Computed values

## LuMn₂B₆ in Immm, #71
DFT-r2SCAN results
calculated electronic band gap: 0.00 eV

## SrCuScS3 in Cmcm
DFT-r2SCAN results
calculated Kane parameter Ep for the transition across the lowest direct bandgap: 0.01 eV